DFT results

* BaAs2Bi (C2/m): r2SCAN bulk modulus K 32 GPa
* Na2YScTe4 (P2/m): PET-MAD-S 1.6+D3(BJ) (machine-learned potential) bulk modulus K 35 GPa